DFT results

Calculations on K2PbNp3S8 (R3m) with r²SCAN+rVV10 yield an effective mass of electrons of 17.00 m_e. Calculations on Na3Ca2NbO6 (Fddd) with DFT (r2SCAN) yield an effective mass of electrons of 1.80 m_e. Calculations on Ca2Cr2O7 (#12) with r²SCAN+U yield an effective mass of electrons of 6.60 m_e. With r²SCAN+rVV10, we obtain for Rb3Bi2Cl6F3 (P-3m1) an effective mass of electrons of 0.70 m_e.